First-principles data

LDA run on Ca4Pt2FeNiN2 (I4/mmm), +1.6% biaxial strain in the (001) plane finished: DOS within ~0.2 eV of EF = 0.478 states/eV per atom, spin polarization near the Fermi level = -32.03 %, maximum local spin moment = 1.578 μB
DD-PBE0 run on Ga₂In₂AlN₅ (gallium indium aluminum nitride) (R3̄m, No. 166) finished: calculated band gap Eg = 2.11 eV
PBEsol run on K₂Pb₂O₃ (potassium lead oxide) (I2₁3, No. 199) finished: static k value = 10.9
r2SCAN run on TaAs (tantalum arsenide) (P6̄2m, No. 189) finished: lowest zone-center optical phonon frequency (negative if imaginary) = 32.21 cm^-1